Calculated properties

Compound, Space group, Theory, Result
Li3Ir2H9, P63/mmc, r2SCAN, field gradient Vzz (Ir) -21.9 ×10²¹ V/m²; field gradient's asymmetry (Ir) 0.00; quadrupole coupling size (Ir) 433 MHz; highest NQR line (Ir) 216 MHz
Cs2OsO5, Fmm2, r²SCAN+rVV10, field gradient Vzz (Os) -41.9 ×10²¹ V/m²; field gradient's asymmetry (Os) 0.60
Ga2AuCa8, No. 12, r2SCAN, field gradient Vzz (Au) 10.7 ×10²¹ V/m²; field gradient's asymmetry (Au) 0.47; quadrupole coupling size (Au) 142 MHz; highest NQR line (Au) 73.7 MHz
PtZrHf, No. 69, r2SCAN, field gradient Vzz (Pt) 15.8 ×10²¹ V/m²; field gradient's asymmetry (Pt) 0.50